Formula; Space group; System; expt.; Theory; Computed largest energy gap near the Fermi level [eV]; Computed occupied-unoccupied gap [eV]
MgCd2Zn3O6; P3m1; neutral Zn vacancy (site 1 of 3), 36-atom cell; -; GGA-PBEsol; 0.503; 0.000
Br1 K1; R-3m; under -2.4% of biaxial strain in the (111) plane; unstrained Br1 K1 (phase not stated): band gap 7.4 eV (single crystal, direct); r2SCAN+SOC; 4.916; 4.916
ordered AlAs0.5Sb0.5; P-4m2; Te at the As position, 1 in 8; -; PBEsol+D3(BJ); 0.701; 0.000
Pb1 S2 Zn1; P63mc; Bi at the Pb position, 1 in 8; -; rev-vdW-DF2; 0.643; 0.000